Calculated properties

Calculations on ThPu2O6 (space group P-3m1) with r2SCAN yield a shortest Pu–O distance of 2.35 angstrom and a shortest Th–O distance of 2.38 angstrom. Calculations on Ti3Pt5 (space group Fmmm) with r2SCAN yield a shortest Ti–Pt distance of 2.66 angstrom. With r2SCAN+rVV10, we obtain for K3YNp2S6 (space group C2/m) a shortest Y–S distance of 2.77 angstrom, a shortest Np–S distance of 2.82 angstrom and a shortest K–S distance of 3.17 angstrom. With r2SCAN, we obtain for GdY2Mg3Pd2Ag (space group Amm2) a shortest Mg–Ag distance of 2.76 angstrom, a shortest Mg–Pd distance of 2.88 angstrom, a shortest Gd–Pd distance of 3.04 angstrom and a shortest Y–Pd distance of 3.04 angstrom. With r2SCAN, we obtain for La2MgPt3P4 (space group P-4m2) a shortest Pt–P distance of 2.41 angstrom, a shortest Mg–P distance of 2.58 angstrom and a shortest La–P distance of 3.19 angstrom. With r2SCAN, we obtain for NiRh6Pt5 (space group Immm) a shortest Rh–Pt distance of 2.65 angstrom, a shortest Ni–Pt distance of 2.68 angstrom, a shortest Ni–Rh distance of 2.69 angstrom and a shortest Pt–Pt distance of 2.70 angstrom. Calculations on Hf5Co4Pt (space group P4/mmm) with r2SCAN yield a shortest Hf–Co distance of 2.75 angstrom and a shortest Hf–Pt distance of 2.85 angstrom. Calculations on Mn2ZnC (space group P63/mmc) with r2SCAN yield a shortest Mn–C distance of 1.98 angstrom and a shortest Mn–Zn distance of 2.69 angstrom. With r2SCAN, we obtain for Y2CrTcSi2C (space group Cm) a shortest Cr–C distance of 1.88 angstrom, a shortest Tc–C distance of 1.95 angstrom, a shortest Tc–Si distance of 2.43 angstrom, a shortest Cr–Si distance of 2.44 angstrom and a shortest Y–C distance of 2.59 angstrom. With r2SCAN, we obtain for Y2Cu4ZnGe3 (space group P-4m2) a shortest Cu–Ge distance of 2.34 angstrom, a shortest Cu–Zn distance of 2.44 angstrom and a shortest Y–Ge distance of 3.06 angstrom. With r2SCAN+rVV10, we obtain for Ra2PoSe2 (space group I4/mmm) a shortest Po–Se distance of 2.92 angstrom and a shortest Ra–Se distance of 3.32 angstrom. With r2SCAN, we obtain for Pd2Ag4Au5 (space group C2/m) a shortest Ag–Au distance of 2.78 angstrom, a shortest Pd–Au distance of 2.80 angstrom and a shortest Au–Au distance of 2.83 angstrom. Calculations on LaYMo2Si2C (space group Cm) with r2SCAN yield a shortest Mo–C distance of 2.02 angstrom, a shortest Mo–Si distance of 2.53 angstrom, a shortest Si–Si distance of 2.55 angstrom, a shortest Y–C distance of 2.60 angstrom and a shortest La–C distance of 2.74 angstrom. With r2SCAN, we obtain for Ti2Pt2Zn (space group P4/mbm) a shortest Ti–Pt distance of 2.56 angstrom and a shortest Pt–Zn distance of 2.84 angstrom. Calculations on Mg2ZrPd (space group F-43m) with r2SCAN yield a shortest Mg–Pd distance of 2.89 angstrom and a shortest Mg–Zr distance of 2.89 angstrom. Calculations on Cr2RhIr5 (space group Amm2) with r2SCAN yield a shortest Cr–Ir distance of 2.65 angstrom and a shortest Cr–Rh distance of 2.65 angstrom. With r2SCAN, we obtain for CaAu5Al (space group I-4m2) a shortest Au–Al distance of 2.64 angstrom, a shortest Au–Au distance of 2.80 angstrom and a shortest Ca–Au distance of 3.02 angstrom. Calculations on Ba2Ni4CuSi4 (space group C2/m) with r2SCAN yield a shortest Ni–Si distance of 2.23 angstrom, a shortest Ni–Cu distance of 2.43 angstrom and a shortest Ba–Si distance of 3.38 angstrom. Calculations on Ag2ZrS3 (space group C2/m) with r2SCAN yield a shortest Ag–S distance of 2.43 angstrom and a shortest Zr–S distance of 2.44 angstrom. With r2SCAN+rVV10, we obtain for C11H16Cl3N5Pd (space group P-1) a shortest N–H distance of 1.01 angstrom, a shortest C–H distance of 1.08 angstrom, a shortest C–N distance of 1.29 angstrom, a shortest C–C distance of 1.39 angstrom, a shortest C–Cl distance of 1.74 angstrom and a shortest Pd–N distance of 1.96 angstrom. With r2SCAN, we obtain for Zr6Ti4Al3Sb3 (space group P-62m) a shortest Ti–Ti distance of 2.62 angstrom, a shortest Ti–Al distance of 2.83 angstrom, a shortest Zr–Al distance of 2.83 angstrom, a shortest Ti–Sb distance of 2.87 angstrom and a shortest Zr–Sb distance of 2.89 angstrom. With r2SCAN+rVV10, we obtain for SbTe2 (space group Cmce) a shortest Sb–Te distance of 3.04 angstrom. With r2SCAN, we obtain for Hf2CoIr2CuGa2 (space group P-4m2) a shortest Co–Ga distance of 2.69 angstrom, a shortest Hf–Co distance of 2.69 angstrom, a shortest Hf–Ir distance of 2.69 angstrom, a shortest Ir–Ga distance of 2.69 angstrom and a shortest Hf–Cu distance of 2.70 angstrom. Calculations on C12H8N4Nd2O14 (space group C2/c) with r2SCAN+rVV10 yield a shortest O–H distance of 0.98 angstrom, a shortest N–H distance of 1.03 angstrom, a shortest C–H distance of 1.08 angstrom, a shortest C–O distance of 1.25 angstrom, a shortest C–N distance of 1.32 angstrom and a shortest Nd–O distance of 2.38 angstrom. With r2SCAN, we obtain for MnRh3Zn3 (space group R-3m) a shortest Rh–Zn distance of 2.55 angstrom and a shortest Mn–Rh distance of 2.57 angstrom. Calculations on C16H12BrMnN2O3S (space group P-1) with r2SCAN+rVV10 yield a shortest H–C distance of 1.08 angstrom, a shortest C–O distance of 1.15 angstrom, a shortest N–C distance of 1.29 angstrom, a shortest C–C distance of 1.39 angstrom, a shortest C–S distance of 1.76 angstrom and a shortest Mn–C distance of 1.77 angstrom. With r2SCAN+U, we obtain for Ca2FeNb2O8 (space group C2/c) a shortest Nb–O distance of 1.86 angstrom, a shortest Fe–O distance of 2.04 angstrom and a shortest Ca–O distance of 2.22 angstrom. With r2SCAN+U, we obtain for RbNiFeF6 (space group P312) a shortest Fe–F distance of 1.95 angstrom, a shortest Ni–F distance of 2.01 angstrom and a shortest Rb–F distance of 2.80 angstrom. Calculations on La3TeO6Cl3 (space group P63/m) with r2SCAN yield a shortest Te–O distance of 1.96 angstrom, a shortest La–O distance of 2.46 angstrom and a shortest La–Cl distance of 2.98 angstrom. With r2SCAN, we obtain for CeRhGa (space group Pnma) a shortest Rh–Ga distance of 2.54 angstrom and a shortest Ce–Rh distance of 2.91 angstrom. With r2SCAN+rVV10, we obtain for C8H24F6N7NiP (space group P-1) a shortest N–H distance of 1.01 angstrom, a shortest C–H distance of 1.09 angstrom, a shortest N–N distance of 1.17 angstrom, a shortest C–N distance of 1.47 angstrom, a shortest P–F distance of 1.62 angstrom and a shortest Ni–N distance of 2.07 angstrom. With r2SCAN, we obtain for PbNbVO6 (space group P3) a shortest V–O distance of 1.74 angstrom, a shortest Nb–O distance of 1.88 angstrom and a shortest Pb–O distance of 2.45 angstrom.